[PBEsol] ordered In0.5Ga0.5P (P3m1), at 1.5 gigapascals: mean atomic volume = 22.2 Å³/atom